Crystal; Case; Theory; Remark; Result
wurtzite GaN with Be replacing Ga at the 180° domain wall on (101̄0); IDB* zigzag wall, q = -1, 99 Å² of wall per defect, wall kept planar as it moves; HSE06 on r2SCAN+rVV10 geometries; "not checked against measurements; uncorrected for its images' field, which can attract the wall"; "energy barrier for the DW to step through the point defect, easy direction of motion 3.213 eV; activation energy of the single wall step that crosses the defect, taken in the harder direction 3.355 eV; maximum cumulative energy rise as the domain wall passes the defect, easier direction 3.577 eV; maximum cumulative energy rise as the domain wall passes the defect, harder direction 3.577 eV"
two-atom system of uncharged Ag and La in free space; lowest electronic state found, head-on collision, vs. center-of-mass energy; scalar-relativistic ωB97M-V; not checked against measurements; "r_min at 1000 eV 0.727 angstrom; r_min at 3000 eV 0.527 angstrom"
AlN(101̄0) with all top-layer Al and N atoms singly terminated by NH₂ and H, respectively; etch step *Al + *NH2 + HF(g) + H2O(g) → *Al-F + H2O(g) + NH3(g) (HF turning NH2 into NH3, with H2O as the proton's relay), simulation box with 0.93 nm² in-plane area; r2SCAN+rVV10; -; post-reaction outward dipole of the simulation cell minus that of the pre-reaction surface (any gas-phase product excluded) -0.14 e Å
gas-phase dissociative ionization e⁻ + RhMe(CO) → RhMe⁺ + CO + 2 e⁻; -; CCSD(T)//ωB97X-D3(BJ); "not checked against measurements; some of this molecule's thresholds have a large triples correction; spin-contaminated"; thermodynamic threshold (T = 0 K) 10.03 eV